Formula	Symmetry	System	Method	Remark	Result
AcCdPO	P4/nmm	-	r2SCAN	-	bulk modulus 69 GPa
rhombohedral ScBeCH	R$\bar{3}$m, no. 166	-	rev-vdW-DF2	-	computed band gap 0.00 eV
cubic Ga$_{4}$ON$_{3}$	P$\bar{4}$3m, no. 215	-	r2SCAN	-	photon-energy span of the optically clear window above the lowest-lying plasmon mode 2.87 eV; spectral width of the hyperbolic region 0.00 eV; C* (CIE L*C*h) 52; CIELAB L* 24; CIELAB red–green component 50; b* -13
rhombohedral Zr$_{2}$Nb$_{2}$C$_{3}$O	R$\bar{3}$m, no. 166	-	r2SCAN	-	α²F-weighted log-average phonon energy from r2SCAN 24.5 meV; intrinsic London penetration depth calculated with r²SCAN 53 nm; clean-limit coherence length (r2SCAN) 47 nm; spread of SC gap Δ(k) over the FS, r2SCAN 33 %; λ⟨ω²⟩ (r2SCAN) 964 meV²
ZnGa2SnP4	I-4	temperature: 300	r2SCAN	-	r2SCAN Boltzmann-transport lattice thermal conductivity κ$_{l}$ along the best-conducting direction at 300 K 48.26 W/(m·K); mean κ$_{lat}$ at 300 K with no phonon–isotope scattering (r2SCAN phonon BTE) 53.96 W/(m·K); four-phonon scattering rate of heat-carrying phonons normalized to their total rate at 300 K (Boltzmann equation, r2SCAN functional) 11.8 %; phonon mean-free-path at a normalised accumulated thermal conductivity of 0.5 at 300 K (Peierls–Boltzmann equation, r²SCAN) 489.7 nm; lattice thermal conductivity along the a axis at 300 K from the Boltzmann transport equation with r2SCAN 48.26 W/(m·K); component of the lattice thermal conductivity tensor along b at 300 K (DFT-r2SCAN, BTE) 48.26 W/(m·K)
trigonal Pt$_{3}$TeSe$_{2}$	P$\bar{3}$m1, no. 164	-	rev-vdW-DF2	-	magnetization M 0.00 μB/atom
rhombohedral Bi$_{3}$Sb$_{4}$(10$\bar{1}$4)	R$\bar{3}$m, no. 166	-	r2SCAN+D4	-	vacuum work function 4.24 eV
rhombohedral MgNiO$_{2}$	R$\bar{3}$m, no. 166	temperature: 300	Boltzmann equation in the hybrid HSE06	without scattering by spins	mean phonon thermal conductivity at 300 K from Boltzmann transport with the HSE06 hybrid functional 24.56 W/(m·K); smallest eigenvalue of κ$_{lat}$ (HSE06, phonon BTE, T = 300 K) 21.54 W/(m·K); HSE06 Boltzmann-transport lattice thermal conductivity anisotropy (highest/lowest direction) at 300 K 1.21